DFT results

* a-GeSe2, reaction Ge-Se + H2S → Ge-SH + H-Se of one molecule with one Ge-Se bond, at one 2.39 Å bond picked as typical, with the attacked Ge bonded to 4 Se, and the leaving Se to 1 Se and 1 Ge at an angle of 102° to the bond, at the transition state: r2SCAN+rVV10 (remark: a learned potential made the glass; the highest of 3 saddles) net Bader charge of the germanium atom under attack 1.03 e, partial charge (Bader) on the leaving Se -0.29 e, QTAIM charge of the molecule's S atom -0.16 e, Bader charge on the transferred H atom 0.15 e